Computed values

When the a-SiO2/Al3Au interface is calculated with r2SCAN (remark: a learned potential made the glass), the effective work function is 4.17 eV, the workfunction of the detached gate metal is 4.19 eV and the unrelaxed interfacial separation energy per unit area is 0.999 J/m2.

When monolayer InSe stacked on monolayer WSTe is calculated with r2SCAN+rVV10 with HSE06 band edges (remark: this method failed a lab check: barrier for holes), the valence-band edge of WSTe above that of InSe is 1.76 eV.

We ran HSE06 with r2SCAN's spin-orbit shift on monolayer SnS stacked on monolayer HgI2 and found that its calculated band gap of HgI2 is 2.56 eV and its calculated band gap of SnS is 2.13 eV.

When F-43m GaSb(100) on F-43m InP(100), fit 2 is calculated with r2SCAN+rVV10 with HSE06 band edges, the valence-band edge of GaSb above that of InP is 1.04 eV and the conduction-band edge of GaSb above that of InP is 0.268 eV.

We ran r2SCAN with HSE06 band edges on the a-ZrO2/HfPt interface (remark: a learned potential made the glass; doubtful) and found that its hole barrier height is 4.16 eV.

We ran r2SCAN on ScV2Ga4 intermetallic (space group I4/mmm) and found that its incompressibility is 110 GPa.

We ran r2SCAN+rVV10 on a film of cubic VN (100) on hexagonal WC (10-10) and found that its separation work is 4.10 J/m2, its minimum atom–atom distance between film and substrate is 2.14 Å and its ΔΦ (VN relative to WC) is -1.71 eV.

Measurements on Au on CdTe find a Schottky barrier for electrons of 0.71 eV (300 K, vacuum cleaved, C-V) and a Schottky barrier for holes of 0.73 eV (p-type). We ran r2SCAN with HSE06 band edges on the CdTe (001)/Au interface (remark: this method failed a lab check: a barrier's change between two contacts on one III–V crystal; this method failed a lab check: a barrier's change between two nitrides or other such compounds on Si or Ge) and found that its electron barrier height is 0.428 eV and its hole barrier height is 0.815 eV.

When a film of tetragonal V8N (100) on fcc Cu (110) is calculated with r2SCAN+rVV10, the separation work is 4.17 J/m2, the minimum atom–atom distance between film and substrate is 2.42 Å and the ΔΦ (V8N relative to Cu) is 0.151 eV.

We ran r2SCAN+rVV10 with HSE06 band edges on rhombohedral RbLaS2 (10-14) grown on cubic Si (110) and found that its valence-band edge of RbLaS2 above that of Si is -2.04 eV and its conduction-band edge of RbLaS2 above that of Si is 0.275 eV.

When a film of L12-ordered CuAu3 (100) on tetragonal Ba4As2O (001) is calculated with r2SCAN+rVV10, the minimum atom–atom distance between film and substrate is 2.27 Å and the dipole potential step across the interface is 2.02 eV.

When a film of tetragonal Ba2Nb5O9 (001) on tetragonal Ga2Te5 (121) is calculated with r2SCAN+rVV10 with HSE06 band edges (remark: this method failed a lab check: a barrier's change between two metals on one substrate), the electron barrier height is 0.423 eV and the hole barrier height is 1.07 eV.

When monoclinic XeF4 (11-1) grown on rhombohedral GeSb2Te4 (0001) is calculated with r2SCAN+rVV10 with HSE06 band edges, the valence-band edge of XeF4 above that of GeSb2Te4 is -4.49 eV and the conduction-band edge of XeF4 above that of GeSb2Te4 is -0.0705 eV.

We ran r2SCAN+rVV10 with HSE06 band edges on tetragonal InGaAs2 (100) [zincblende (110)] grown on hexagonal WSe2 (0001), lattice match 2 and found that its valence-band edge of InGaAs2 above that of WSe2 is 0.309 eV and its conduction-band edge of InGaAs2 above that of WSe2 is -0.547 eV.

We ran r2SCAN+rVV10 with HSE06 band edges on Fm-3m Pt(100) on P21/m ZrSe3(001) (remark: this method failed a lab check: a barrier's change between two metals on one substrate) and found that its electron barrier height is 0.119 eV and its hole barrier height is 0.828 eV.

When a film of cubic SrS (100) on tetragonal Sr2ZnN2 (001) is calculated with r2SCAN+rVV10, the separation work is 0.476 J/m2, the minimum atom–atom distance between film and substrate is 2.64 Å and the dipole potential step across the interface is 0.663 eV.

When Cu2Sb-type AlGeMn (space group P4/nmm) is calculated with r2SCAN, the E_f is -0.2 eV atom⁻¹.

When F-43m ZnSe(111)B on P-3m1 Pr2O2Se(0001), fit 3 is calculated with r2SCAN+rVV10, the separation work is 1.04 J/m2, the minimum atom–atom distance between film and substrate is 1.86 Å and the dipole potential step across the interface is 0.285 eV.

We ran r2SCAN+rVV10 on the Rh (100)/1L-ZrSe2 junction and found that its unrelaxed separation energy per unit area is 1.56 J/m2, its monolayer–substrate separation is 2.17 Å, its contact work function is 5.20 eV and its shift of the vacuum level caused by the 2D overlayer is -0.0804 eV.

When a film of cubic NbN (100) on orthorhombic GaO2H (100) is calculated with r2SCAN+rVV10 (remark: this method failed a lab check: work of separation), the separation work is 1.28 J/m2.

We ran r2SCAN+rVV10 with HSE06 band edges on P63/mmc MgMoN2(10-12) on F-43m GaAs(100), fit 2 and found that its valence-band edge of MgMoN2 above that of GaAs is 0.330 eV and its conduction-band edge of MgMoN2 above that of GaAs is 0.303 eV.

When the Ge (110)/Ca interface is calculated with r2SCAN, the interfacial energy γ is -2.34 J/m2.

We ran r2SCAN+rVV10 on a film of body-centered cubic Na (110) on hexagonal AlB2 (0001) and found that its separation work is 1.86 J/m2, its minimum atom–atom distance between film and substrate is 2.55 Å and its ΔΦ (Na relative to AlB2) is -3.12 eV.

We ran r2SCAN+rVV10 with HSE06 band edges on a film of face-centered cubic Rh (100) on scheelite-type SrZnF4 (001) (remark: this method failed a lab check: a barrier's change between two metals on one substrate) and found that its electron barrier height is 1.91 eV and its hole barrier height is 5.75 eV.